| compound | space group | method | remark | net magnetization [Bohr magnetons per atom] |
|---|---|---|---|---|
| strontium tungstate | Ia-3d | r²SCAN+U | - | 0.00 |
| BaMn$_{3}$ intermetallic | P6$_{3}$/mmc | r2SCAN | - | 0.00 |
| iron platinum phosphide FePtP$_{6}$ | Pn-3 | r2SCAN | - | 0.00 |
| La2Nb12W3O37 | C2/m | r2SCAN | the magnetic order is undecided | 0.05 |
| BaHfNb$_{6}$O$_{21}$Rb$_{6}$ | R3 | r2SCAN | - | 0.00 |
| lanthanum tungsten boride LaWB$_{4}$ | Pbam | HSE06 | - | 0.00 |
| Cl$_{2}$MgP$_{2}$Si$_{2}$ | R3m | r²SCAN+rVV10 | - | 0.00 |
| RbMnN2 | Cmce | r2SCAN | - | 0.00 |
| Ga$_{6}$Lu$_{7}$O$_{24}$RbSi$_{2}$ | C2 | r²SCANh | - | 0.00 |
| FO$_{4}$Tb$_{3}$ | C2/m | r2SCAN | 4f moments left out | 0.00 |
| Be23CrO24 | P3m1 | r²SCAN+U | - | 0.00 |
| Pt$_{4}$Zn$_{3}$Ga intermetallic | Pmmm | optB86b-vdW | - | 0.00 |
| rubidium iron chromium oxide Rb$_{4}$FeCrO$_{8}$ | P2$_{1}$/m | r²SCANh | the magnetic order is undecided | 0.14 |
| Sc2BiTe | P-6m2 | r²SCAN+rVV10 | - | 0.00 |
| lead mercury selenide Pb$_{2}$HgSe$_{3}$ | R3m | r²SCAN+rVV10 | - | 0.00 |
| copper zirconium nitride CuZr$_{2}$N$_{3}$ | R-3m | r²SCANh | - | 0.00 |
| barium strontium magnesium fluoride BaSrMg$_{3}$F$_{10}$ | P2$_{1}$/c | r2SCAN | - | 0.00 |
| silver magnesium scandium sulfide AgMg$_{2}$ScS$_{4}$ | P2/m | r2SCAN | - | 0.00 |
| Pt$_{5}$Zn$_{4}$Ga intermetallic | Pmmm | r2SCAN | - | 0.00 |
| titanium pyrophosphate | P4bm | r²SCAN+rVV10 | - | 0.00 |
| Pt3GeO8 | C2/m | HSE06 | - | 0.00 |
| Be3SiAs2Te2 | I-42d | r²SCAN+rVV10 | - | 0.00 |
| CuO$_{8}$Sb$_{2}$Zn$_{2}$ | C2/m | r2SCAN | - | 0.00 |
| Fe$_{3}$Ag$_{2}$Au$_{3}$ intermetallic | P4/mmm | r2SCAN | the magnetic order is undecided | 0.00 |
| antiperovskite BiMg$_{3}$N | - | r²SCAN+rVV10 | - | 0.00 |
| barium iridium oxide Ba$_{2}$Ir$_{3}$O$_{9}$ | I23 | r2SCAN | - | 0.00 |
| calcium neodymium oxide Ca$_{4}$NdO$_{5}$ | C2/m | r2SCAN | 4f moments left out | 0.00 |
| AsPS$_{6}$Si | Cc | r²SCAN+rVV10 | - | 0.00 |
| Y$_{2}$GaAl$_{5}$ intermetallic | Cmcm | r2SCAN | - | 0.00 |
| DyFe2Co9 | P4/mbm, no. 127 | r2SCAN | 4f moments left out | 1.75 |
| calcium chloride iodide | C2/m | rev-vdW-DF2 | - | 0.00 |
| Cs8Te | I4/m | r2SCAN | - | 0.00 |